{"formula": "C7H12Cl6N6O6", "sg": "C2", "xc": "r²SCAN+D3(BJ)", "lowest ω_opt(Γ) (< 0 if imaginary) [cm-1]": 43.83}
{"formula": "Rb2MnI4", "sg": "I4/mmm", "xc": "TASK", "remark": "not the ground state", "maximum spin magnetic moment on a single atom [Bohr magnetons]": 4.588}
{"formula": "Pt3Zn2Sn", "sg": "P-3m1", "case": "on the lattice of Co3Zn2Sn", "xc": "PBEsol", "nearest-neighbor distance averaged over all atoms [Å]": 2.476, "mean first-shell distance at the Pt site [Å]": 2.668}
{"formula": "In2CoNiBi2", "sg": "R3m", "xc": "BEEF-vdW", "cell volume per atom [A^3/atom]": 22.6}
{"formula": "Pt2B", "sg": "P4/mmm", "xc": "HSE06", "N(E) within ~0.4 eV of EF [states/eV per atom]": 0.224, "shear modulus (VRH average) [GPa]": 79.79, "Young's modulus E in the Hill approximation [GPa]": 218.7, "maximum zone-centre phonon frequency ω_max of the modelled cell [cm-1]": 278.6, "Hill-averaged Poisson ratio": 0.370}
{"formula": "C8H8ClNO6", "sg": "P-1", "case": "at 6 GPa", "xc": "r²SCAN+D3(BJ)", "me* [m_e]": 1.85}
{"formula": "Gd2Cr15Fe2", "sg": "R-3m", "xc": "PBE+U", "total magnetic moment per atom [μ_B/atom]": 1.00}
{"formula": "SrNbNO2", "sg": "Ima2", "xc": "r2SCAN", "cell volume per atom [A^3/atom]": 13.5}
{"formula": "LiAgSr2Te2F2", "sg": "P-4m2", "xc": "DD-r²SCANH", "computed Eg [eV]": 3.57}
{"formula": "Sn4BiAs2", "sg": "P1", "xc": "LDA", "N(E) within ~0.4 eV of EF [states/eV per atom]": 0.292}
{"formula": "La4PdPt3Si4", "sg": "C2", "case": "+2% biaxial strain in the (001) plane, other dimensions held", "xc": "PBEsol", "N(E) within ~0.4 eV of EF [states/eV per atom]": 0.684, "strain energy Es [meV per atom]": 13.38, "average in-plane stress (tensile positive) [GPa]": 4.808}
{"formula": "Ta2W2Co", "sg": "I4/mmm", "xc": "r2SCAN", "remark": "not the ground state", "shear sound speed (polycrystalline) [km s⁻¹]": 2.530, "θD from elastic constants [K]": 335.8}
{"formula": "Ag2Rh5", "sg": "I4/mmm", "xc": "r2SCAN", "crystal density [g/cm³]": 11.80, "nearest-neighbor distance averaged over all atoms [Å]": 2.671, "unit-cell parameter a [Å]": 2.720, "c-axis lattice parameter [Å]": 27.78, "mean first-shell distance at the Rh site [Å]": 2.784}
{"formula": "CuBSi4N4", "sg": "P-43m", "xc": "HSE06", "computed Eg^dir [eV]": 1.375}
{"formula": "Heusler Co2MnGa", "sg": "Fm-3m", "case": "+2.4% biaxial strain in the (001) plane", "xc": "PET-OMat-S (machine-learned potential)", "strain energy Es [meV per atom]": 10.04, "average in-plane stress (tensile positive) [GPa]": 5.621}
{"formula": "Bi3RuAl2O9", "sg": "P-3m1", "xc": "PBEsol", "remark": "without LO-TO splitting", "highest-frequency Γ mode without LO–TO splitting [cm-1]": 769}